{"compound": "orthorhombic BiMoN3", "space_group": "Ama2", "method": "BEEF-vdW", "conduction-band effective mass [m_e]": 0.46}
{"compound": "rhombohedral MgZn6S6Se", "space_group": "R3m", "system": "+1% biaxial strain parallel to (0001)", "method": "DFT-r2SCAN", "conduction-band effective mass [m_e]": 0.19}
{"compound": "LaFI2", "space_group": "R3m", "method": "SCAN+rVV10", "conduction-band effective mass [m_e]": 1.23}
{"compound": "YHfNO2", "space_group": "I212121", "system": "at 20 GPa", "method": "DFT-PBEsol", "conduction-band effective mass [m_e]": 0.52}
{"compound": "ScIn3C3", "space_group": "P63/mmc", "method": "DFT-HSE06", "conduction-band effective mass [m_e]": 0.14}
{"compound": "Li2Al2SiS6", "space_group": "Cc", "system": "on the lattice of Li2Ga2SiS6", "method": "DFT-r2SCAN", "conduction-band effective mass [m_e]": 0.42}
{"compound": "orthorhombic RuP4", "space_group": "C2221", "system": "using the FeP4 cell parameters", "method": "DFT-PBEsol", "conduction-band effective mass [m_e]": 0.32}
{"compound": "monoclinic IrNTe", "space_group": "P21/c", "method": "mBEEF", "conduction-band effective mass [m_e]": 0.62}
{"compound": "trigonal Pb3Sn3S4Se2", "space_group": "P3m1", "method": "DFT-r2SCAN", "remark": "doubtful: the gap is so narrow that the bands may be inverted", "conduction-band effective mass [m_e]": 0.27}
{"compound": "cubic LiNbRhTl", "space_group": "F-43m", "method": "DFT-PBEsol", "conduction-band effective mass [m_e]": 0.34}
{"compound": "tetragonal Ca2ZrO4", "space_group": "I4/mmm", "method": "MS1", "remark": "doubtful", "conduction-band effective mass [m_e]": 0.55}
{"compound": "orthorhombic KNbO3", "system": "at 5 GPa", "method": "mTASK", "conduction-band effective mass [m_e]": 0.50}
{"compound": "tetragonal SnGe4Se3Te2", "space_group": "I4mm", "system": "+2% equibiaxial strain in (110), other strain components zero", "method": "DFT-PBEsol", "remark": "doubtful: the gap is so narrow that the bands may be inverted", "conduction-band effective mass [m_e]": 0.14}
{"compound": "monoclinic C7Cl5N", "space_group": "Pc", "method": "r2SCAN+D3(BJ)", "conduction-band effective mass [m_e]": 2.65}
{"compound": "Ba2PbTe3", "space_group": "P-3m1", "system": "-1% biaxial strain in the (0001) plane", "method": "TPSS", "conduction-band effective mass [m_e]": 0.26}
{"compound": "rhombohedral BaBi2O4", "space_group": "R-3m", "method": "r2SCAN+D3(BJ)", "conduction-band effective mass [m_e]": 1.86}